Computed values

Task: estimate the r2SCAN with spin-orbit coupling result for chalcopyrite CdSnSb2.
Answer: E_inv (r2SCAN, negative for inverted bands) -0.32 eV